DFT results

A Cl atom (bonded to 3 Cu of the surface) of reacted SiCl4 (split into Cl3Si (on Cu) and Cl (on Cu)) on bare Cu(111) (coverage 1.14 per nm²) was studied in r2SCAN+rVV10 (remark: other products may be lower), where its shortest Cl–Cu bond length to the surface equals 2.35 Å, its max. Cl-Cu bond length (adsorbate-substrate) equals 2.37 Å and its perpendicular height above the outermost heavy atom of the adsorbate-free substrate equals 1.9 Å.